First-principles data

Ba2AuScO4 (P4/mmm) by r2SCAN -> rms displacement along one axis at 298 K (Ba) 0.089 Å, rms displacement along one axis at 298 K (Au) 0.093 Å, rms displacement along one axis at 298 K (Sc) 0.074 Å, rms displacement along one axis at 298 K (O) 0.108 Å